Crystal; Space group; Method; Remark; Enthalpy of formation [eV/atom]
NbRhGe; F-43m; WC; doubtful: it includes the strain energy of another functional's geometry; -0.56